[DFT (r2SCAN)] TlAuCl2 in Pa-3, no spin: formation enthalpy = -0.76 eV/atom
[DFT (r2SCAN)] Sm2MnCrO6 in P21/c: formation enthalpy = -3.07 eV/atom